Simulation summary

[r2SCAN+rVV10] clean, distorted cubic TaN(100) surface, surface Ta atom (bonded to 5 N, and to O of the adsorbate; 0.4 Å below the adsorbate-free surface's top heavy atom) beside intact adsorbed acetone, adsorbate coverage of 0.65 per nm² (remark: the thin slab distorts; the surface is metastable, as it has a lower form): shortest Ta–N bond length = 2.21 Å, maximum bond distance r_max(Ta–N) = 2.39 Å, distance from surface Ta to the bonded O atom of the adsorbate = 1.91 Å